First-principles data

We ran r²SCAN on a (321)-oriented La₁₂Ni₆Pb surface (Im3̄) (NM calculation) and found that its workfunction is 2.8 eV.
We ran r²SCAN on the (01-1) surface of Cr6O11 (P-1) and found that its workfunction is 5.6 eV.
We ran r²SCAN on a (001)-oriented AgTe₅ surface (Cmcm) and found that its workfunction is 5.0 eV.
We ran r²SCAN on a (101)-oriented Ti₅CuSb₂ surface (I4/mcm) and found that its workfunction is 3.8 eV.
When a (001)-oriented Ti₂Pd₂Cu surface (Cmcm) is calculated with r²SCAN, the workfunction is 4.3 eV.
We ran r²SCAN on a (001)-oriented YFe₂Ga surface (Pmma) and found that its workfunction is 3.4 eV.
When the (100) surface of Ir3Zn2Si (Cmmm) is calculated with r²SCAN, the workfunction is 5.1 eV.
We ran r²SCAN on the (11-1) surface of RaPd3P2 (C2/m) and found that its workfunction is 3.8 eV.
When a (011̄2)-oriented Al₂Zr₅N₃ surface (R3̄m) is calculated with r²SCAN, the workfunction is 3.4 eV.
We ran r²SCAN on a (210)-oriented epsilon-Ti₂N surface and found that its workfunction is 3.9 eV.
When the (105) surface of SrCu6As4 (I4/mmm) is calculated with r²SCAN, the workfunction is 4.5 eV.
We ran r²SCAN on a (101̄1)-oriented α-MnAs surface (P6₃/mmc) and found that its workfunction is 4.1 eV.